According to GGA-PBEsol, WNi6Ga (P4/mmm, No. 123) has a D(E) averaged from about 0.4 eV below to about 0.4 eV above E_F of 0.738 states/eV per atom.

At the vdW-DF2 level, the neutral point defect Ti_i in TiNbAlN (P-6m2, No. 187) (simulation box of 32 atoms) shows a D(E) averaged from about 0.4 eV below to about 0.4 eV above E_F of 0.526 states/eV per atom.

According to rMS-RPBEl, Bi2AsTe (R-3m, No. 166) has a D(E) averaged from about 0.4 eV below to about 0.4 eV above E_F of 0.535 states/eV per atom.

According to r²SCAN+rVV10, a neutral Mn vacancy in MnNi2Al4 (R-3m) (28-atom cell) has a D(E) averaged from about 0.4 eV below to about 0.4 eV above E_F of 0.318 states/eV per atom, a spin polarisation of the electronic states near the Fermi level of 2.18 %, a cell spin magnetic moment of 9.038 μ_B and a maximum local spin moment of 3.228 μ_B.

According to r²SCAN, the point defect Bi_Ti (7-fold site) in Ti5Se4 (I4/m, No. 87) (dopant: Bi, 6.67%) has a D(E) averaged from about 0.4 eV below to about 0.4 eV above E_F of 0.680 states/eV per atom.

According to r²SCAN, the neutral point defect V_Pd (next to 8 Au, 2 Mg and 2 Pd) in Mg2Pd5Au5 (C2/m, No. 12) (simulation box of 36 atoms) has a D(E) averaged from about 0.4 eV below to about 0.4 eV above E_F of 0.353 states/eV per atom.

At the LDA level, Ca4La4Ag16Si15Ge (I4mm, No. 107) shows a D(E) averaged from about 0.4 eV below to about 0.4 eV above E_F of 0.267 states/eV per atom.

At the GGA-PBEsol level, the neutral point defect Sb_Cu in PdCu4Sb (F-43m, No. 216) (simulation box of 24 atoms) shows a D(E) averaged from about 0.4 eV below to about 0.4 eV above E_F of 0.290 states/eV per atom.

At the r²SCAN level, the point defect Sc_Ca in CaTiNbIr2 (I-4m2, No. 119) (site fraction 1/5) shows a D(E) averaged from about 0.4 eV below to about 0.4 eV above E_F of 0.617 states/eV per atom.

At the GGA-PBEsol level, Hf substituting for Zr in ZrMn4In (F-43m) (1 in 4) shows a D(E) averaged from about 0.4 eV below to about 0.4 eV above E_F of 1.268 states/eV per atom, a spin polarisation of the electronic states near the Fermi level of 27.36 %, a cell spin magnetic moment of 8.304 μ_B and a maximum local spin moment of 0.778 μ_B.

At the N12 level, the point defect Ge_Si (site 2 of 3) in Hf2WSi3C6 (P3m1, No. 156) (site fraction 1/9) shows a D(E) averaged from about 0.4 eV below to about 0.4 eV above E_F of 0.213 states/eV per atom.

At the mBEEF level, CaPt7Sb2P2 (I4/mmm, No. 139) (remark: doubtful: the average over energy may be far from the value at the Fermi level itself, and can even change the other way) shows a D(E) averaged from about 0.4 eV below to about 0.4 eV above E_F of 0.349 states/eV per atom.

At the SOGGA level, LaIr2PdAl4 (R-3m, No. 166) shows a D(E) averaged from about 0.4 eV below to about 0.4 eV above E_F of 0.413 states/eV per atom.

At the rev-vdW-DF2 level, Sc2Rh4ZnGa (P4/mmm, No. 123) shows a D(E) averaged from about 0.4 eV below to about 0.4 eV above E_F of 0.341 states/eV per atom.

At the HSE level, the point defect Pb_As in SrFe2PAs (I4mm, No. 107) (site fraction 1/5) shows a D(E) averaged from about 0.4 eV below to about 0.4 eV above E_F of 0.302 states/eV per atom.

According to HSE, the point defect As_Si in ThCr2Si2-type GdIr2Si2 (site fraction 1/10) (remark: not the ground state) has a D(E) averaged from about 0.4 eV below to about 0.4 eV above E_F of 0.250 states/eV per atom, a spin polarisation of the electronic states near the Fermi level of 5.14 %, a cell spin magnetic moment of 35.84 μ_B and a maximum local spin moment of 7.111 μ_B.

According to N12, the neutral point defect Ca_Mo in CaMo2Ge2C (P4/mmm, No. 123) (simulation box of 24 atoms) has a D(E) averaged from about 0.4 eV below to about 0.4 eV above E_F of 0.478 states/eV per atom.

At the r²SCAN+SOC level, Au7CuSn8 (P-3m1, No. 164) shows a D(E) averaged from about 0.4 eV below to about 0.4 eV above E_F of 0.339 states/eV per atom.

At the vdW-DF-cx level, Ge substituting for As in BaPt2As2 (I4/mmm) (1 in 10) shows a D(E) averaged from about 0.4 eV below to about 0.4 eV above E_F of 0.452 states/eV per atom.

At the r²SCAN+SOC level, Ba7Ca (Fm-3m, No. 225) shows a D(E) averaged from about 0.4 eV below to about 0.4 eV above E_F of 1.693 states/eV per atom.

At the GGA-PBEsol level, TaRhP (Pnma, No. 62) shows a D(E) averaged from about 0.4 eV below to about 0.4 eV above E_F of 0.589 states/eV per atom.

According to r²SCAN, the neutral point defect V_Al (site 1 of 3) in MgY2Pd3Al4 (P-4m2, No. 115) (simulation box of 30 atoms) has a D(E) averaged from about 0.4 eV below to about 0.4 eV above E_F of 0.528 states/eV per atom.

According to SOGGA, the neutral point defect V_Pd in CaPd2Sn (P6_3/mmc, No. 194) (simulation box of 32 atoms) has a D(E) averaged from about 0.4 eV below to about 0.4 eV above E_F of 0.513 states/eV per atom.

According to SOGGA, MnFeCo5 (P2/m, No. 10) (remark: doubtful) has a D(E) averaged from about 0.4 eV below to about 0.4 eV above E_F of 1.308 states/eV per atom, a spin polarisation of the electronic states near the Fermi level of -34.49 % and a maximum local spin moment of 1.616 μ_B.

At the r²SCAN level, AuCu2In4 (P-1, No. 2) shows a D(E) averaged from about 0.4 eV below to about 0.4 eV above E_F of 0.339 states/eV per atom.

According to GGA-PBEsol, the point defect Bi_Mo in MoN (P3m1, No. 156) (site fraction 1/18) has a D(E) averaged from about 0.4 eV below to about 0.4 eV above E_F of 0.530 states/eV per atom.

At the optB86b-vdW level, BaIrPtO6 (P312) shows a D(E) averaged from about 0.4 eV below to about 0.4 eV above E_F of 0.507 states/eV per atom, a spin polarisation of the electronic states near the Fermi level of -4.62 % and a maximum local spin moment of 1.143 μ_B.

According to r²SCAN+D3(BJ), Ag2RhBr6 (P-31m, No. 162) has a D(E) averaged from about 0.4 eV below to about 0.4 eV above E_F of 0.788 states/eV per atom.

At the MS-B86bl level, the neutral point defect V_Cu in ScHf2NiCu2Al3 (Amm2, No. 38) (simulation box of 36 atoms) shows a D(E) averaged from about 0.4 eV below to about 0.4 eV above E_F of 0.594 states/eV per atom.

According to r²SCAN+D4, ZnIn5Te8 (C2, No. 5) has a D(E) averaged from about 0.4 eV below to about 0.4 eV above E_F of 0.420 states/eV per atom.

According to GGA-PBEsol, gamma'-MoC (P6_3/mmc, No. 194) has a D(E) averaged from about 0.4 eV below to about 0.4 eV above E_F of 0.398 states/eV per atom.

At the r²SCAN level, SrPtGa2Si (Fmm2) shows a D(E) averaged from about 0.4 eV below to about 0.4 eV above E_F of 0.383 states/eV per atom.